Simulation summary

| formula | space group | system | functional | remark | reorganisation energy λ for q = -1, starting at the q = -2 equilibrium geometry [eV] | dimensionless Huang–Rhys coupling constant S for the defect relaxing in charge state -1 from its charge -2 geometry | ħω_eff, charge state q = -1, along the -1/-2 configuration coordinate [meV] | reorganisation energy λ for q = -2, starting at the q = -1 equilibrium geometry [eV] | dimensionless Huang–Rhys coupling constant S for the defect relaxing in charge state -2 from its charge -1 geometry | ħω_eff, charge state q = -2, along the -1/-2 configuration coordinate [meV] |
|---|---|---|---|---|---|---|---|---|---|---|
| α-quartz SiO2 | P3221 | C on Si's site next to a vacancy of O, net spin 1 μB at charge -1 and 0 μB at charge -2 | r2SCAN | it has rearranged away from the named sites; one charge would lose its carrier to a band; such values missed their lab check | 1.38 | 46 | 24 | 1.20 | 36 | 26 |